[RPBE ΔSCF on r2SCAN+rVV10 geometries] bare Mo(110), Si atom (in SiH; bonded to H, and to 4 Mo of the surface) of reacted SiHCl3 (split into SiH (on Mo) and 3 × Cl (on Mo)), coverage 0.89 per nm² (remark: its lab check passed, but had no case like this; other products may be lower): BE(Si 2p3/2) relative to the Fermi edge with single-line experimental calibration = 98.79 eV
[HSE06 ΔSCF on r2SCAN+rVV10 geometries] dehydrated amorphous SiO2 surface exposing strained silicon atoms and bearing 1.4 free OH groups per square nanometer, surface Si atom (bonded to 4 O, and to O of the adsorbate; 1.5 Å below the adsorbate-free surface's top heavy atom) beside intact adsorbed BuPO3H2, coverage 0.69 × 10¹⁴ cm⁻² (remark: its lab check passed, but had no case like this; one small patch, and a learned potential made the glass; the surface is metastable, as it has a lower form; at best metastable, as a reacted form is lower): Si 2p3/2 binding energy (referenced to the vacuum level of the adsorbate-free surface, calibrated to one measured line) = 109.69 eV, silicon 2p3/2 core-electron binding energy shift (ΔCEBE) from the same level in the substrate = 0.84 eV
[HSE06 ΔSCF on r2SCAN+rVV10 geometries] amorphous Si3N4 with 4.3 NH2 and 4.3 NH per nm², surface Si atom (bonded to 4 N; 3.6 Å below the adsorbate-free surface's top heavy atom) beside reacted CF3COOH (split into C2F3O2 (on Si) and H (on N)), coverage 0.86 per nm² (remark: its lab check passed, but had no case like this; one small patch, and a learned potential made the glass; the surface is metastable, as it has a lower form; other products may be lower): Si 2p3/2 binding energy (referenced to the vacuum level of the adsorbate-free surface, calibrated to one measured line) = 105.58 eV, silicon 2p3/2 core-electron binding energy shift (ΔCEBE) from the same level in the substrate = 0.31 eV
[RPBE ΔSCF on r2SCAN+rVV10 geometries] bare CoSi2(111), ending in a Si-Co-Si trilayer, surface Si atom (bonded to 4 Co and 3 Si, and to W of the adsorbate; 1.6 Å below the adsorbate-free surface's top heavy atom) beside reacted WCl5 (split into Cl2W (on Co and Si), 2 × Cl (on Si) and Cl (on Co and Si)), coverage 0.91 per nm² (remark: its lab check passed, but had no case like this; other products may be lower): BE(Si 2p3/2) relative to the Fermi edge with single-line experimental calibration = 99.44 eV, silicon 2p3/2 core-electron binding energy shift (ΔCEBE) from the same level in the substrate = -0.06 eV
[PBEsol ΔSCF on r2SCAN+rVV10 geometries] bare α-Al2O3(0001), Si atom (in C3H9Si; bonded to 3 C, and to O of the surface) of the adsorbed product of the step SiMe3(NMe2) → SiMe3* + NMe2*, coverage 0.73 per nm² (remark: its lab check passed, but had no case like this; the product may have lower forms): Si 2p3/2 binding energy (referenced to the vacuum level of the adsorbate-free surface, calibrated to one measured line) = 105.37 eV
[PBEsol ΔSCF on r2SCAN+rVV10 geometries] AlN(0001) with three NH2 and one NH3 per four outermost Al atoms, one on each, Si atom (in Cl5Si2; bonded to 2 Cl and Si, and to N of the surface) of reacted Si2Cl6 (split into Cl5H2NSi2 (with NH2 from the slab, with no bond to the surface) and Cl (on Al)), coverage 1.00 × 10¹⁴ cm⁻² (remark: its lab check passed, but had no case like this; the slab has an unscreened polarization field; the slab's own field lowers the top's lines by roughly 0.55 eV against the substrate's; other products may be lower): Si 2p3/2 binding energy (referenced to the vacuum level of the adsorbate-free surface, calibrated to one measured line) = 106.60 eV
[PBEsol ΔSCF on r2SCAN+rVV10 geometries] p(2×2) asymmetric-dimer reconstruction of clean Si(100), surface Si atom (bonded to 3 Si, and to O of the adsorbate; 0.3 Å below the adsorbate-free surface's top heavy atom) beside intact adsorbed AlMe2(OiPr), coverage 0.85 × 10¹⁴ cm⁻² (remark: its lab check passed, but had no case like this; at best metastable, as a reacted form is lower): Si 2p3/2 binding energy (referenced to the vacuum level of the adsorbate-free surface, calibrated to one measured line) = 105.14 eV, silicon 2p3/2 core-electron binding energy shift (ΔCEBE) from the same level in the substrate = 0.80 eV
[HSE06 ΔSCF on r2SCAN+rVV10 geometries] GaAs(110) with one OH on each surface Ga atom and one H on each surface As atom, Si atom (in C3H9Si; bonded to 3 C, and to O of the surface) of the adsorbed product of the step O-H* + SiMe3(NMe2) → O-SiMe3* + HNMe2, coverage 0.74 × 10¹⁴ cm⁻² (remark: its lab check passed, but had no case like this; the surface is metastable, as it has a lower form; the product may have lower forms): Si 2p3/2 binding energy (referenced to the vacuum level of the adsorbate-free surface, calibrated to one measured line) = 105.12 eV
[PBEsol ΔSCF on r2SCAN+rVV10 geometries] Si0.5Ge0.5(100)-(2×1), with one H on each dimer atom, Si atom (in C3H9Si; bonded to 3 C, and to Si of the surface) of the adsorbed product of the step Si-H* + SiMe3(NMe2) → Si-SiMe3* + HNMe2, coverage 0.82 per nm² (remark: its lab check passed, but had no case like this; one random arrangement of the alloy; the product may have lower forms): Si 2p3/2 binding energy (referenced to the vacuum level of the adsorbate-free surface, calibrated to one measured line) = 104.49 eV, silicon 2p3/2 core-electron binding energy shift (ΔCEBE) from the same level in the substrate = 0.41 eV
[RPBE ΔSCF on r2SCAN+rVV10 geometries] bare (010) surface of NiSi (space group Pnma, b < a and b < c), surface Si atom (bonded to 4 Ni and Si, and to Sn of the adsorbate; 0.1 Å above the adsorbate-free surface's top heavy atom) beside reacted SnCl4 (split into Cl2Sn (on Ni and Si) and 2 × Cl (on Si)), coverage 0.89 × 10¹⁴ cm⁻² (remark: its lab check passed, but had no case like this; the thin slab distorts; the surface is metastable, as it has a lower form; other products may be lower): BE(Si 2p3/2) relative to the Fermi edge with single-line experimental calibration = 99.02 eV, silicon 2p3/2 core-electron binding energy shift (ΔCEBE) from the same level in the substrate = -0.66 eV
[r2SCAN ΔSCF on r2SCAN+rVV10 geometries] clean W(110), Si atom (in C3H9Si; bonded to 3 C, and to 3 W of the surface) of the adsorbed product of the step SiMe3(NMe2) → SiMe3* + NMe2*, coverage 0.88 × 10¹⁴ cm⁻² (remark: its lab check passed, but had no case like this; the product may have lower forms): BE(Si 2p3/2) relative to the Fermi edge with single-line experimental calibration = 99.91 eV
[PBEsol ΔSCF on r2SCAN+rVV10 geometries] bare RuAl (110) substrate, Si atom (in C2H7NSi; bonded to H and N, and to 2 Ru and Al of the surface) of reacted SiH3(NMe2) (split into C2H7NSi (on Al and Ru) and 2 × H (on Ru)), coverage 1.00 × 10¹⁴ cm⁻² (remark: its lab check passed, but had no case like this; other products may be lower): BE(Si 2p3/2) relative to the Fermi edge with single-line experimental calibration = 99.37 eV
[HSE06 ΔSCF on r2SCAN+rVV10 geometries] amorphous HfO2 with 6.7 OH per nm², Si atom (in Cl5Si2; bonded to 3 Cl and Si) of reacted Si2Cl6 (split into Cl5Si2 (on O) and Cl (with no bond to the surface)), coverage 0.84 per nm² (remark: its lab check passed, but had no case like this; one small patch, and a learned potential made the glass; other products may be lower): Si 2p3/2 binding energy (referenced to the vacuum level of the adsorbate-free surface, calibrated to one measured line) = 107.57 eV
[RPBE ΔSCF on r2SCAN+rVV10 geometries] bare TiN (100) substrate, Si atom (bonded to 4 H, and to N of the surface) of intact adsorbed SiH4, coverage 0.86 × 10¹⁴ cm⁻² (remark: its lab check passed, but had no case like this): BE(Si 2p3/2) relative to the Fermi edge with single-line experimental calibration = 101.36 eV
[PBEsol ΔSCF on r2SCAN+rVV10 geometries] Ru(0001), with a quarter layer of O in hcp hollows (2×2), Si atom (bonded to 3 H and N, and to Ru of the surface) of intact adsorbed SiH3(NiPr2), coverage 0.99 per nm² (remark: its lab check passed, but had no case like this; at best metastable, as a reacted form is lower): BE(Si 2p3/2) relative to the Fermi edge with single-line experimental calibration = 100.47 eV
[RPBE ΔSCF on r2SCAN+rVV10 geometries] gaseous bis(tert-butylamino)silane (SiH2(NHtBu)2), Si atom (bonded to 2 H and 2 N), isolated molecule: Si 2p3/2 ionization potential (IP, relative to vacuum, aligned to one experimental line) = 106.17 eV, XPS chemical shift of Si 2p3/2 vs. Si bonded to 4 H in SiH4(g) = -0.93 eV
[PBEsol ΔSCF on r2SCAN+rVV10 geometries] bare C54-TiSi2(001), surface Si atom (bonded to 4 Ti, and to Ta of the adsorbate; 0.1 Å above the adsorbate-free surface's top heavy atom) beside reacted Ta(NMe2)5 (split into C8H24N4Ta (on Si and Ti) and C2H6N (on Ti)), coverage 0.64 per nm² (remark: its lab check passed, but had no case like this; the thin slab distorts; the surface is metastable, as it has a lower form; other products may be lower): BE(Si 2p3/2) relative to the Fermi edge with single-line experimental calibration = 99.26 eV, silicon 2p3/2 core-electron binding energy shift (ΔCEBE) from the same level in the substrate = 0.10 eV
[RPBE ΔSCF on r2SCAN+rVV10 geometries] bare NiAl (110) substrate, Si atom (bonded to 2 H, and to 2 Ni of the surface) of intact adsorbed SiH2I2, coverage 1.08 × 10¹⁴ cm⁻² (remark: its lab check passed, but had no case like this; partly dissociated, with a bond stretched by over 18%): BE(Si 2p3/2) relative to the Fermi edge with single-line experimental calibration = 100.19 eV
[PBEsol ΔSCF on r2SCAN+rVV10 geometries] TaN(100) (cubic, clean, distorted), Si atom (in C3H10NSi; bonded to N and 3 C) of reacted SiMe3(NHSiMe3) (split into C3H10NSi (on Ta) and C3H9Si (on Ta)), coverage 0.65 × 10¹⁴ cm⁻² (remark: its lab check passed, but had no case like this; the thin slab distorts; the surface is metastable, as it has a lower form; the slab is probably too thin, so it may be 0.4 eV off; other products may be lower): BE(Si 2p3/2) relative to the Fermi edge with single-line experimental calibration = 100.99 eV
[RPBE ΔSCF on r2SCAN+rVV10 geometries] clean Pt(111), Si atom (in C3H9Si; bonded to 3 C, and to Pt of the surface) of reacted SiMe3Cl (split into C3H9Si (on Pt) and Cl (on Pt)), coverage 0.94 × 10¹⁴ cm⁻² (remark: its lab check passed, but had no case like this; other products may be lower): BE(Si 2p3/2) relative to the Fermi edge with single-line experimental calibration = 99.09 eV
[PBEsol ΔSCF on r2SCAN+rVV10 geometries] bare Cu(111), Si atom (in H2ISi; bonded to 2 H and I, and to 3 Cu of the surface) of reacted SiH2I2 (split into H2ISi (on Cu) and I (on Cu)), coverage 1.14 per nm² (remark: its lab check passed, but had no case like this; other products may be lower): BE(Si 2p3/2) relative to the Fermi edge with single-line experimental calibration = 99.98 eV
[PBEsol ΔSCF on r2SCAN+rVV10 geometries] OH-terminated 4H-SiC(0001) (one OH per surface Si atom) (remark: an idealized termination): Si 2p3/2 core-level binding energy of an interior atom about 6 Å below the surface (relative to vacuum, calibrated against one experimental peak) = 105.29 eV, C 1s core-level binding energy of an interior atom about 6 Å below the surface (relative to vacuum, calibrated against one experimental peak) = 287.87 eV
[PBEsol ΔSCF on r2SCAN+rVV10 geometries] a-InGaZnO4 (6.9 OH/nm²), Si atom (in SiH2; bonded to 2 H, and to 2 O of the surface) of reacted SiH2I2 (split into SiH2 (on O), I (on Zn) and I (on In)), coverage 0.86 × 10¹⁴ cm⁻² (remark: its lab check passed, but had no case like this; one small patch, and a learned potential made the glass; the surface is metastable, as it has a lower form; other products may be lower): Si 2p3/2 binding energy (referenced to the vacuum level of the adsorbate-free surface, calibrated to one measured line) = 105.76 eV